Simulation summary

CaBe2Ge2-type GdIr2Si2 | r2SCAN | real part of the dielectric function at 633 nm: -1.3 | ε″(633 nm): 16
YRuIn3 (Pm-3m, #221) | r2SCAN | real part of the dielectric function at 633 nm: 2.8 | ε″(633 nm): 24
LaAuAl4 (Cmcm) | r2SCAN | real part of the dielectric function at 633 nm: -4.1 | ε″(633 nm): 27
ThRuIn (C2/m, #12) | r2SCAN | real part of the dielectric function at 633 nm: 2.0 | ε″(633 nm): 21
YScSb2 (Pmmn, #59) | r2SCAN+rVV10 | real part of the dielectric function at 633 nm: 7.8 | ε″(633 nm): 14
CaAgAu (C2/m, #12) | r2SCAN | real part of the dielectric function at 633 nm: -5.7 | ε″(633 nm): 15
LaRhZnGe2 (I-4m2, #119) | r2SCAN | real part of the dielectric function at 633 nm: 2.6 | ε″(633 nm): 18
NbPdCu (I4mm, #107) | r2SCAN | real part of the dielectric function at 633 nm: -13 | ε″(633 nm): 21
La3Mg7In2 (R-3m, #166) | r2SCAN | real part of the dielectric function at 633 nm: -13 | ε″(633 nm): 20
SrNi2Pt3 (P6/mmm, #191) | r2SCAN | real part of the dielectric function at 633 nm: -11 | ε″(633 nm): 26
Zr6IrIn2 (P-62m, #189) | r2SCAN | real part of the dielectric function at 633 nm: 2.0 | ε″(633 nm): 19
NbPd8Cu2 (C2/m, #12) | r2SCAN | real part of the dielectric function at 633 nm: -13 | ε″(633 nm): 32
TiTaFe2 (P4/mmm, #123) | r2SCAN | real part of the dielectric function at 633 nm: 4.9 | ε″(633 nm): 27
Sc2NiOs3 (R-3m, #166) | r2SCAN | real part of the dielectric function at 633 nm: -2.8 | ε″(633 nm): 37
Y2Co2Ga (Immm, #71) | r2SCAN | real part of the dielectric function at 633 nm: -0.03 | ε″(633 nm): 20
Mg7Pd2In2 (Immm, #71) | r2SCAN | real part of the dielectric function at 633 nm: -6.1 | ε″(633 nm): 24